Computed values

## uncoated RuAl(110) substrate, ordered monolayer of the amine C18H39N (R-NH2 → RNH2*, R = octadecyl)
optB88-vdW on rev-vdW-DF2 geometries results
remark: this kind of calculation missed its lab check; r2SCAN+rVV10's magnetism here may be an artefact
packing density with the lowest energy per molecule (out of 3.19, 3.99 and 5.32): 3.19 molecules/nm²

## unmodified aluminum (111), ordered monolayer of the thiol C6HF5S (R-SH → RS* + ½ H2, R = pentafluorophenyl)
BEEF-vdW on rev-vdW-DF2 geometries results
remark: this kind of calculation missed its lab check
packing density with the lowest energy per molecule (out of 2.9, 3.63 and 4.15): 2.90 molecules/nm²

## pristine (010) surface of β-Ga<sub>2</sub>O<sub>3</sub>, ordered monolayer of the thiol C6H6S (R-SH → RS* + H*, R = phenyl, H* on a surface anion)
r2SCAN+rVV10 on rev-vdW-DF2 geometries results
remark: this kind of calculation missed its lab check
packing density with the lowest energy per molecule (out of 1.46, 2.91 and 4.37): 1.46 molecules/nm²

## unmodified nickel (111), ordered monolayer of the thiol C11H25NS (R-SH → RS* + ½ H2, R = 11-aminoundecyl)
BEEF-vdW on rev-vdW-DF2 geometries results
remark: this kind of calculation missed its lab check
packing density with the lowest energy per molecule (out of 3.85, 4.81 and 5.5): 3.85 molecules/nm²

## bare Ag(111), ordered monolayer of the phosphonic acid C12H24F3O3P (R-PO(OH)2 → RPO3H* + ½ H2, R = 12,12,12-trifluorododecyl)
rev-vdW-DF2 results
remark: this kind of calculation missed its lab check
packing density with the lowest energy per molecule (out of 3.47, 3.97 and 4.63): 3.97 molecules/nm²

## bare Re(0001), ordered monolayer of the thiol C4H10S (R-SH → RS* + ½ H2, R = butyl)
r2SCAN+rVV10 on rev-vdW-DF2 geometries results
remark: this kind of calculation missed its lab check
packing density with the lowest energy per molecule (out of 3.81, 4.36 and 5.08): 3.81 molecules/nm²

## Si(111), with one OH on each top Si atom, ordered monolayer of the aminosilane C12H29NSi (O-H* + R-SiMe2(NMe2) → O-SiMe2R* + HNMe2, R = octyl)
r2SCAN+rVV10 on rev-vdW-DF2 geometries results
remark: this kind of calculation missed its lab check; at one density or more, includes a rearrangement of the surface
packing density with the lowest energy per molecule (out of 2.23, 2.61 and 3.13): 2.61 molecules/nm²

## clean anatase TiO<sub>2</sub>(101) surface, ordered monolayer of the carboxylic acid C12H25NO2 (R-COOH → RCOO* + H*, R = 11-aminoundecyl, H* on a surface anion)
r2SCAN+rVV10 on rev-vdW-DF2 geometries results
remark: this kind of calculation missed its lab check
packing density with the lowest energy per molecule (out of 2.58, 3.45 and 5.17): 2.58 molecules/nm²

## unmodified copper (100), ordered monolayer of the phosphonic acid C11H23O3P (R-PO(OH)2 → RPO3H* + ½ H2, R = undec-10-enyl)
rev-vdW-DF2 results
remark: this kind of calculation missed its lab check; at one density or more, a proton has passed between the heads, so the equation gives their average form
packing density with the lowest energy per molecule (out of 3.94, 4.51 and 5.26): 4.51 molecules/nm²

## unmodified gold (111), ordered monolayer of the amine C18H39N (R-NH2 → RNH2*, R = octadecyl)
rev-vdW-DF2 results
remark: this kind of calculation missed its lab check; without the herringbone reconstruction; at one density or more, not every molecule is bonded to the surface
packing density with the lowest energy per molecule (out of 3.92, 4.58 and 5.49): 5.49 molecules/nm²

## unmodified iridium (111), ordered monolayer of the amine C4H11N (R-NH2 → RNH2*, R = butyl)
r2SCAN+rVV10 on rev-vdW-DF2 geometries results
remark: this kind of calculation missed its lab check
packing density with the lowest energy per molecule (out of 3.93, 4.49 and 5.24): 3.93 molecules/nm²

## uncoated NiAl(110) substrate, ordered monolayer of the phosphonic acid C12H27O3P (R-PO(OH)2 → RPO3* + H2, R = dodecyl)
rev-vdW-DF2 results
remark: this kind of calculation missed its lab check; at one density or more, the molecules pull a cation off the surface, and may etch it
packing density with the lowest energy per molecule (out of 3.46 and 4.33): 3.46 molecules/nm²